First-principles data

We ran the Bethe-Salpeter equation (on r2SCAN's bands) on LiSiBO₄ (I4̄) and found that its BSE-calculated electron–hole binding energy of the lowest-lying spin-singlet exciton is 1.273 eV, its splitting between the lowest singlet and the lowest bright exciton is 0.000 meV, its total oscillator strength f_tot of the first bright exciton is 1.33 per nm³, its oscillator strength of the first bright exciton along its strongest polarization direction is 2.0 per nm³ and its singlet–triplet energy gap ΔE_ST is 292.9 meV. When LiBF₄ (I4̄) is calculated with the Bethe-Salpeter equation (on r2SCAN's bands), the BSE-calculated electron–hole binding energy of the lowest-lying spin-singlet exciton is 2.799 eV, the splitting between the lowest singlet and the lowest bright exciton is 860 meV, the total oscillator strength f_tot of the first bright exciton is 2.76 per nm³ and the oscillator strength of the first bright exciton along its strongest polarization direction is 8.3 per nm³. When KPF6 (R-3m) is calculated with the Bethe-Salpeter equation (on r2SCAN's bands), the BSE-calculated electron–hole binding energy of the lowest-lying spin-singlet exciton is 2.472 eV, the splitting between the lowest singlet and the lowest bright exciton is 1123 meV, the total oscillator strength f_tot of the first bright exciton is 2.29 per nm³, the oscillator strength of the first bright exciton along its strongest polarization direction is 3.4 per nm³ and the singlet–triplet energy gap ΔE_ST is 461.6 meV. We ran the Bethe-Salpeter equation (on r2SCAN's bands) on Rb₂CuTaS₄ (Fddd) and found that its BSE-calculated electron–hole binding energy of the lowest-lying spin-singlet exciton is 1.218 eV, its splitting between the lowest singlet and the lowest bright exciton is 373 meV, its energy spacing from the lowest singlet exciton (S_1) to the first nondark one is 0.000 meV, its total oscillator strength f_tot of the first bright exciton is 0.13 per nm³, its oscillator strength of the first bright exciton along its strongest polarization direction is 0.4 per nm³ and its singlet–triplet energy gap ΔE_ST is 231.5 meV.